Calculations on NiRhPtGa in No. 119 with r2SCAN yield a magnetic moment of 0.37 μB/atom.
Calculations on LiMgPdSn-type VCoRuSi with r2SCAN yield a magnetic moment of 0.50 μB/atom.
With r2SCAN, we obtain for La2Co2Sn in Cmmm a magnetic moment of 0.00 μB/atom.
Calculations on Co$_{2}$(SO$_{4}$)$_{3}$ in No. 2 with r2SCAN+U yield a magnetic moment of 0.00 μB/atom.
With r2SCAN, we obtain for Pb2RuF8 in C2/m a magnetic moment of 0.00 μB/atom.
With r2SCAN, we obtain for Na$_{4}$In$_{3}$NpS$_{8}$ in No. 166 a magnetic moment of 0.25 μB/atom.
With r2SCAN+U, we obtain for NiCr$_{3}$(SO$_{4}$)$_{6}$ in No. 146 a magnetic moment of 0.18 μB/atom.
Calculations on Cr$_{5}$B$_{2}$P in No. 140 with r2SCAN yield a magnetic moment of 0.51 μB/atom.
With r2SCAN+U, we obtain for Li$_{3}$Fe$_{2}$HP$_{4}$O$_{14}$ in No. 2 a magnetic moment of 0.00 μB/atom.
With r2SCAN, we obtain for Ca$_{6}$Sn$_{2}$P in No. 189 a magnetic moment of 0.12 μB/atom.
With r2SCAN, we obtain for Ca$_{4}$Ni in No. 72 a magnetic moment of 0.01 μB/atom.
Calculations on zeta-Fe$_{2}$C with r2SCAN yield a magnetic moment of 1.31 μB/atom. Experiment gives Fe2C (ε) a saturation moment per atom of 1.15 μB.
Calculations on LiBaCeO3 in Cmcm with r2SCAN+U yield a magnetic moment of 0.00 μB/atom.
With r2SCAN+U, we obtain for Bi$_{4}$CoFe$_{3}$O$_{12}$ in No. 1 a magnetic moment of 0.00 μB/atom.
With r2SCAN+U+rVV10, we obtain for CrF4 in P21/c a magnetic moment of 0.40 μB/atom.
With r2SCAN, we obtain for Mn$_{2}$Pd$_{9}$Al in No. 123 a magnetic moment of 0.00 μB/atom.
Calculations on Mn$_{2}$WAl in No. 123 with r2SCAN yield a magnetic moment of 0.00 μB/atom.
With r2SCAN+U, we obtain for CaCu$_{3}$Ga$_{2}$Nb$_{2}$O$_{12}$ in No. 201 a magnetic moment of 0.00 μB/atom.
Calculations on MnNi$_{6}$Ir$_{2}$ in No. 2 with r2SCAN yield a magnetic moment of 0.95 μB/atom.
With r2SCAN+rVV10, we obtain for CrUSe4 in P2/m a magnetic moment of 0.00 μB/atom.
With r2SCAN+U+rVV10, we obtain for Na$_{2}$WCl$_{6}$ in No. 14 a magnetic moment of 0.00 μB/atom.
With r2SCAN+U, we obtain for URb₂F₆ in Immm a magnetic moment of 0.22 μB/atom.
With r2SCAN, we obtain for Ni$_{2}$Pd$_{8}$Ag in No. 12 a magnetic moment of 0.40 μB/atom.
With r2SCAN+rVV10, we obtain for NaIn$_{2}$PuBr$_{6}$ in No. 146 a magnetic moment of 0.50 μB/atom.
With r2SCAN, we obtain for MnFeZn in No. 107 a magnetic moment of 2.10 μB/atom.
Calculations on Sc2ZrOs3Si3 in Amm2 with r2SCAN yield a magnetic moment of 0.00 μB/atom.
Calculations on Rb$_{2}$KPuF$_{6}$ in No. 12 with r2SCAN yield a magnetic moment of 0.50 μB/atom.
With r2SCAN+U, we obtain for K$_{4}$U$_{3}$NpO$_{12}$ in No. 229 a magnetic moment of 0.00 μB/atom.
With r2SCAN, we obtain for Mn$_{5}$As in No. 65 a magnetic moment of 0.50 μB/atom.
Calculations on Y5GaAl2 in I4/mcm with r2SCAN yield a magnetic moment of 0.14 μB/atom.
With r2SCAN, we obtain for K$_{2}$BaOsO$_{5}$ in No. 71 a magnetic moment of 0.00 μB/atom.
With r2SCAN+U, we obtain for Sr$_{8}$Co$_{8}$O$_{23}$ in No. 42 a magnetic moment of 0.03 μB/atom.